Simulation summary

When InK3P2 (No. 72) is calculated with r2SCAN+rVV10, the change of the mean refractive index with pressure is -16.82 10⁻³ per GPa, the largest stress-optic coefficient is 30.48 per TPa, the largest acousto-optic figure of merit for longitudinal sound is 26.40 10⁻¹⁵ s³/kg and the largest Brillouin figure n⁷p²/ρv is 100.1 10⁻⁹ m² s/kg.

When ε-bismuth oxide is calculated with r2SCAN+rVV10, the change of the mean refractive index with pressure is 34.49 10⁻³ per GPa, the largest stress-optic coefficient is 17.26 per TPa, the largest acousto-optic figure of merit for longitudinal sound is 83.00 10⁻¹⁵ s³/kg and the largest Brillouin figure n⁷p²/ρv is 720.9 10⁻⁹ m² s/kg.

When β-sodium disulfide is calculated with r2SCAN+rVV10, the change of the mean refractive index with pressure is 21.51 10⁻³ per GPa, the largest stress-optic coefficient is 19.4 per TPa, the largest acousto-optic figure of merit for longitudinal sound is 33.52 10⁻¹⁵ s³/kg and the largest Brillouin figure n⁷p²/ρv is 578.5 10⁻⁹ m² s/kg.

We ran r2SCAN+rVV10 on AcKTe2 (No. 166) and found that its change of the mean refractive index with pressure is 29.06 10⁻³ per GPa, its largest stress-optic coefficient is 21.37 per TPa, its largest acousto-optic figure of merit for longitudinal sound is 39.88 10⁻¹⁵ s³/kg and its largest Brillouin figure n⁷p²/ρv is 524 10⁻⁹ m² s/kg.

We ran r2SCAN+rVV10 on fergusonite yttrium niobate (No. 15) and found that its change of the mean refractive index with pressure is 3.19 10⁻³ per GPa, its largest stress-optic coefficient is 9.97 per TPa, its largest acousto-optic figure of merit for longitudinal sound is 2.36 10⁻¹⁵ s³/kg and its largest Brillouin figure n⁷p²/ρv is 209 10⁻⁹ m² s/kg.

We ran r2SCAN+rVV10 on GeKNbO5 (No. 2) and found that its change of the mean refractive index with pressure is 11.12 10⁻³ per GPa, its largest stress-optic coefficient is 13.9 per TPa, its largest acousto-optic figure of merit for longitudinal sound is 37.50 10⁻¹⁵ s³/kg and its largest Brillouin figure n⁷p²/ρv is 872 10⁻⁹ m² s/kg.

We ran r2SCAN+rVV10 on zirconium titanate (No. 13) and found that its change of the mean refractive index with pressure is -0.01 10⁻³ per GPa, its largest stress-optic coefficient is 12.85 per TPa, its largest acousto-optic figure of merit for longitudinal sound is 2.54 10⁻¹⁵ s³/kg and its largest Brillouin figure n⁷p²/ρv is 153 10⁻⁹ m² s/kg.

We ran r2SCAN+rVV10 on ClInO3Se (No. 62) and found that its change of the mean refractive index with pressure is 22.28 10⁻³ per GPa, its largest stress-optic coefficient is 16.67 per TPa, its largest acousto-optic figure of merit for longitudinal sound is 26.47 10⁻¹⁵ s³/kg and its largest Brillouin figure n⁷p²/ρv is 399 10⁻⁹ m² s/kg.

When Cl7CsNa2Sn2 (No. 42) is calculated with r2SCAN, the change of the mean refractive index with pressure is 130.02 10⁻³ per GPa, the largest stress-optic coefficient is 119.79 per TPa, the largest acousto-optic figure of merit for longitudinal sound is 550.93 10⁻¹⁵ s³/kg and the largest Brillouin figure n⁷p²/ρv is 8085.4 10⁻⁹ m² s/kg.

We ran r2SCAN+rVV10 on AlBaP3Sr2 (No. 64) and found that its change of the mean refractive index with pressure is 10.88 10⁻³ per GPa, its largest acousto-optic figure of merit for longitudinal sound is 5.92 10⁻¹⁵ s³/kg and its largest Brillouin figure n⁷p²/ρv is 864 10⁻⁹ m² s/kg.

When Br4H4IIn4N (No. 81) is calculated with r2SCAN+rVV10, the change of the mean refractive index with pressure is 96.18 10⁻³ per GPa, the largest stress-optic coefficient is 118.28 per TPa, the largest acousto-optic figure of merit for longitudinal sound is 593.86 10⁻¹⁵ s³/kg and the largest Brillouin figure n⁷p²/ρv is 3165 10⁻⁹ m² s/kg.

When ζ-niobium pentoxide is calculated with r2SCAN+rVV10, the change of the mean refractive index with pressure is 5.60 10⁻³ per GPa, the largest stress-optic coefficient is 14.04 per TPa, the largest acousto-optic figure of merit for longitudinal sound is 9.27 10⁻¹⁵ s³/kg and the largest Brillouin figure n⁷p²/ρv is 731 10⁻⁹ m² s/kg.